According to rev-vdW-DF2, Ir(acac)3* → Ir(acac)2* + acac* on B-precovered Ir(211) (2.2 B/nm²) (1.82 nm² cell, acac: acetylacetonate) (remark: this method missed its lab check on clean surfaces' barriers; DFT didn't follow the whole path; the clean surface's value is doubtful) has an energy of the transition state less that on the clean surface, both relative to the gas of -0.31 eV.
At the r2SCAN+rVV10 level, the reaction Zr-O + HBr → Zr-Br + H-O of one molecule with one Zr-O bond in Zr2Al2O7 in non-crystalline form (at one 2.11 Å bond picked as typical, with the attacked Zr bonded to 7 O, and the leaving O to 1 Al and 2 Zr at angles of 107° and 115° to the bond, before the molecule comes) (remark: a learned potential made the glass) shows a Bader charge of the attacked Zr of 2.68 e and a Bader charge of the leaving O of -1.46 e.
According to PBEsol, the tungsten vacancy on Si-terminated C11b WSi2(112) (top atoms rearranged into the most stable geometry found in the bulk-terminated surface cell) (remark: the same calculation in r2SCAN missed its lab check on pure metals' adatoms; its lowest form is Si vacancy plus W vacancy plus Si adatom; a lower path may exist; may depend on the cell's size; this form of the face wouldn't be stable in equilibrium) has a migration barrier (along [11-1]) of 4.43 eV, a migration barrier counted from the lowest metastable state on its path (along [11-1]) of 4.04 eV, a migration barrier (across [11-1]) of 4.35 eV and a migration barrier counted from the lowest metastable state on its path (across [11-1]) of 3.95 eV.
At the ωB97M-V/C-PCM//B3LYP-D4 with no outer waters level, the substitution step from [Sb(OH)6]⁻ to [Sb(C2H3O2)(OH)5]⁻ in water (C2H4O2 consumed, H2O released) (ligand, in any protonation state: acetate) (remark: not checked against measurements, and ωB97M-V/SMD's mean absolute error on binding constants is 9.3 log units) shows a log10 of the equilibrium constant at 25 °C of 1.3.
At the r2SCAN+rVV10 with HSE06 band edges level, Ca at the Al position (Ca_{Al}) in tetragonal ordered AlSb0.5As0.5 [P-4m2, #115] (ordered alloy, elemental reference states for all atomic chemical potentials) (remark: not checked against measurements) shows a formation energy with Fermi level in mid gap of 0.12 eV and a most stable charge with Fermi level in mid gap of -1 e.
At the r2SCAN+rVV10 level, the ligand transfer F* + BCl3 → Cl* + BFCl2, which hands Cl to a top Al atom (originally bonded to 2 O and 2 F) on fluorinated alpha-Al2O3(0001), 10.2 F/nm² (A = 1.37 nm² per surface cell) (remark: not checked against measurements; the starting site has a lower form) shows an energy of the most strongly bound state found (relative to the separated reactants) of -0.93 eV and a reaction energy (from the most strongly bound state found to the separated products) of 0.52 eV.
At the r2SCAN level, a Ga atom (bonded to 4 O at 1.82 to 1.85 Å) in amorphous oxide with a metal composition of In:Ga:Zn = 1:4:1 (quenched sample no. 6, free of defects) (remark: such values missed their lab check; a learned potential made the glass; the sign means little, as η is near 1) shows a quadrupole coupling C_Q of ⁷¹Ga of -9.0 MHz and a field-gradient asymmetry η of 0.98.
According to HSE06 ΔSCF on r2SCAN+rVV10 geometries, a surface O atom (bonded to 2 Hf, and to Mo of the adsorbate; 0.3 Å below the adsorbate-free surface's top heavy atom) beside intact adsorbed MoO2Cl2 on hydroxyl-covered monoclinic HfO2(001) with a bridging OH density of 7.6 × 10¹⁴ cm⁻² (surface coverage 0.95 nm⁻²) (remark: its lab check passed, but had no case like this) has a core-level O 1s binding energy (from the vacuum level of the adsorbate-free surface, calibrated to one measured line) of 536.03 eV and a core-level O 1s binding-energy shift (relative to the substrate's own line) of 0.72 eV.
At the HSE06-D3(BJ)//r2SCAN+rVV10 with a ωB97M-V cluster correction level, the etch step (*Si)SiF3 + Cl(g) → *Si• + SiClF3(g) (Cl• breaking the last Si-Si back bond; once the site has reacted with 2 F2) on Si(100)-(2×1) slab fully F-capped at the dimers, one F per dimer atom (A = 1.18 nm² per surface cell) (remark: r2SCAN+rVV10 missed its lab check on barriers; a barrierless path may exist; its electronic state is in doubt; semilocal DFT tends to lower or remove radicals' barriers) shows an activation barrier (from the adsorbed state) of 0.43 eV, a reverse barrier (from the adsorbed products) of 3.10 eV and an overall barrier (largest rise from any state to a later one, desorption included) of 0.43 eV.
At the r2SCAN-D4//ωB97X-D3(BJ) level, the gas-phase ligand exchange WH3(O)Cl + AlH3 → WH4(O) + AlH2Cl (remark: not checked against measurements) shows a reaction enthalpy at 298 K of 34.7 kJ/mol.
At the G0W0@ωB97X-D3(BJ)//ωB97X-D3(BJ) level, gaseous IF4 (name: iodine tetrafluoride) (remark: not checked against measurements) shows a binding energy of occupied level 13 (counted from the highest, with levels of like energy grouped) of 25.5 eV, a binding energy of occupied level 14 (counted from the highest, with levels of like energy grouped) of 36.7 eV, a binding energy of occupied level 15 (counted from the highest, with levels of like energy grouped) of 37.3 eV and a binding energy of occupied level 16 (counted from the highest, with levels of like energy grouped) of 37.9 eV.
According to RPBE on r2SCAN+rVV10 geometries, one Ca atom on a substrate-free 1T-HfS2 single layer with an isolated S vacancy in the upper atomic plane of S (remark: the same calculation in r2SCAN+rVV10 missed its lab check; a site away from the opening is lower) has a binding energy (at its deepest site, against the free atom, positive if bound) of 2.69 eV and an energy relative to an adatom on the pristine sheet (at its deepest site) of 0.28 eV.
According to harmonic transition-state theory on optB88-vdW//rev-vdW-DF2, Mo((CH3)3CN)2(N(CH3)2)2* → Mo((CH3)3CN)(N(CH3)2)2* + (CH3)3CN* on Mo(321) with 5.4 CH3/nm² preadsorbed (lateral cell area: 1.67 nm²) (remark: the same calculation in rev-vdW-DF2 missed its lab check on clean surfaces' barriers; the layer rearranges into a higher form than its reference, and a lower one may exist; an adsorbed state may be short-lived; the barrier may be far too high, as the path may not begin at the reactant's lowest pose; the search may have missed a lower arrangement of the layer; no saddle was found on the path; may be too fast, as any rise to the separated fragments isn't counted) has a log10 of the forward rate constant in s⁻¹ (200 °C) of 4.7, a log10 of the forward rate constant in s⁻¹ (300 °C) of 6.0 and a log10 of the forward rate constant in s⁻¹ (400 °C) of 7.0.
According to LAK with a full core hole on r2SCAN geometries, an O atom (neighbours In at 2.07 Å (which has 5 O), In at 2.23 Å (6 O), In at 2.27 Å (6 O), In at 2.39 Å (5 O); 2.26 Å from the defect) at an O vacancy (charge +2; the missing O was bonded to 3 In and 1 Ga; nearest metals In at 2.2 Å, In at 2.3 Å, Ga at 2.4 Å, In at 2.5 Å and In at 3.3 Å) in amorphous In-Ga-Zn oxide (In:Ga:Zn = 2:1:1) (1 eV broadening, energy scale calibrated to ZnO's measured peak) (remark: not checked against measurements; a learned potential made the glass) has a peak cross-section of the O K-edge absorption (1st of 2 peaks) of 1.16 Mb and a peak cross-section of the O K-edge absorption (2nd of 2 peaks) of 0.67 Mb.
According to transition-state theory on HSE06-D3(BJ)//r2SCAN+rVV10, the reaction O-W(NtBu)2(NMe2)* + H → O-W(NtBu)2* + HNMe2 (ligand's removal by a hydrogen atom; following O-H* + W(NtBu)2(NMe2)2 → O-W(NtBu)2(NMe2)* + HNMe2; the grafted W is bonded to one O of the surface) on α-cristobalite SiO2(101) with 4.9 single silanols per nm² (1.63 nm² cell) (remark: not checked against measurements; the products lie above the transition state; the surface has already gained unpaired spins) has a log10 of the rate constant of crossing the barrier in s⁻¹ (from the adsorbed state, 100 °C) of 7.6, a log10 of the rate constant of crossing the barrier in s⁻¹ (from the adsorbed state, 200 °C) of 8.7, a log10 of the rate constant of crossing the barrier in s⁻¹ (from the adsorbed state, 300 °C) of 9.5 and a log10 of the rate constant of crossing the barrier in s⁻¹ (from the adsorbed state, 400 °C) of 10.1.
According to RPBE on rescaled r2SCAN geometries, O trapped at a vacancy of Ti in Ti2CN [I41/amd] (O next to 5 Ti, host C displaced off the lattice sites) (remark: not checked against measurements; the lowest interstitial has a host atom off its site, which may take a high barrier to reach; in the undisturbed crystal it would dissolve less, bind to vacancies much more strongly and perhaps move faster) has a binding energy of interstitial O to the vacancy (positive if they attract, without zero-point energy) of 3.97 eV and a binding energy of interstitial O to the vacancy (positive if they attract, with zero-point energy from r2SCAN) of 3.97 eV.
According to r2SCAN ΔSCF on r2SCAN+rVV10 geometries, a Cl atom (bonded to Hf) of intact adsorbed HfCl4 on bare hexagonal La2O3(0001) (coverage 0.83 per nm²) (remark: its lab check passed, but had no case like this; a little less sure, as it converged slowly) has a core-level Cl 2p3/2 binding energy (from the vacuum level of the adsorbate-free surface, calibrated to one measured line) of 203.32 eV.
At the RPBE level, the O-S pair (O_{i}–S_{Ge}) in diamond-cubic Ge [Fd-3m, #227] (at the measured lattice, charge +1, Cs symmetry, local vibrational mode: the highest of 3, an asymmetric Ge-O-Ge stretch) (remark: the cell may be too small) shows a harmonic wavenumber (64-site cell, one k-point) of 787 cm-1.
At the PBEsol level, the band of the C-H stretch of CH3 bonded to N (the 5th highest in wavenumber of 6 such; one mode per cell) at the reacting site after the step Hf(NMe2)4 → Hf(NMe2)3* + NMe2* on bare (10-10) facet of AlN (A_cell = 0.9 nm²) (remark: the product may have lower forms) shows a mean length of the stretching bonds of 1.116 Å.
According to r2SCAN on HSE06 geometries, Be on Ga's site next to Fe on Ga's site in β-Ga2O3 [C2/m] (charge -1, spin 5/2, on the Ga site with 4 O at a mean 1.84 Å and the Ga site with 6 O at a mean 2.00 Å, about C1 symmetry, nucleus: Be with 4 O at 1.65 to 1.81 Å, part of the defect, 3.17 Å from the atom with the most spin) has an isotropic ⁹Be hyperfine coupling a of -0.27 MHz, an axial ⁹Be hyperfine coupling b (A∥ = a + 2b) of -0.37 MHz, a quadrupole coupling eQVzz/h of ⁹Be of 0.34 MHz and a net spin on the atom (in its Voronoi cell) of 0.007 electrons.
According to HSE06//r2SCAN+rVV10, diamond(100)-(2×1), with one H on each dimer atom, after replacing 7.9 H per nm² by F (A = 1.01 nm² per surface cell) (remark: r2SCAN+rVV10 missed its lab check on level shifts) has a shift of the vacuum level from the unmodified surface (against the potential deep in the slab) of 2.47 eV.
At the r2SCAN level, Rh self-diffusion along the coincidence interface of Rh(111) with N-terminated wurtzite AlN(000-1) (4:3 surface unit cells, twist angle 30°, in-plane strain in AlN of -0.1% and -0.1%) (remark: this method missed its lab check; an idealized interface; may depend on the cell's width) shows a migration barrier of the Rh self-interstitial (along [-101]) of 0.03 eV and a migration barrier of the Rh self-interstitial (along [1-21]) of 0.03 eV.
At the r2SCAN molecular dynamics level, the recoil ejection of SiF(NH2) from the surface of β-Si3N4 (0001) face with 6.0 NH2 and 6.0 NH per nm², with HF then added at 0.7 per nm² (centre-of-mass kick of 13.35 eV on SiF(NH2) along the outward normal, anchored by 2 Si-N bonds, Si 1.57 Å under the highest atom, 1.50 nm² cell, 0 K, one trajectory, fragment defined as the kicked atoms plus attached ligands, excluding any that came off) (remark: may be off, as the trajectory didn't conserve energy well) shows a rise of the departing fragment (at 8.34 fs) of 0.51 Å, a rise of the departing fragment (at 17.97 fs) of 1.02 Å, a rise of the departing fragment (at 30.47 fs) of 1.53 Å, a rise of the departing fragment (at 49.58 fs) of 2.02 Å, a rise of the departing fragment (at 79.58 fs) of 2.50 Å and a rise of the departing fragment (at 126.02 fs) of 3.01 Å.
According to r2SCAN-D4/SMD//B3LYP-D4, the Si–N bond-breaking reaction between H2F3⁻ and a cluster mimicking silicon nitride (Si(NH2)2(OH)-N(SiH3)2) under aqueous conditions (associative pathway, 3 additional explicit waters, etchant concentration 1 mol/L) (remark: this method missed its lab check; the vibrations don't confirm a saddle) has a Gibbs energy of the third transition state relative to the separated reactants (Si-F forms, 25 °C) of -34.4 kJ/mol.